Calculated properties

| Compound | Symmetry | Case | Method | Vertical relaxation of surface bismuth (negative towards the centre of the slab) [angstrom] |
|---|---|---|---|---|
| monoclinic Sr2Bi2O5 | P2_1/m, monoclinic | (101) slab, top layer Bi, then O (out of SrO), 2 O, Bi, Sr (out of SrO), Sr and 2 O | r²SCAN | -0.16 |